Within DFT (PBEsol), Ca3Pd2 in P4/mbm is found to have a density of states within about 0.2 eV of the Fermi level of 0.381 states/eV per atom, a shear modulus (Hill average) of 23.16 GPa, a Young's modulus (Hill average) of 59.85 GPa, an elastic constant C11 of 75.32 GPa, an elastic constant C12 of 36.41 GPa and an elastic constant C13 of 36.94 GPa. the K3Sb2 (1 1 0) surface in C2/c (19.3 Å slab) was studied in vdW-DF3-opt2, where its density of states within about 0.2 eV of the Fermi level equals 0.522 states/eV per atom.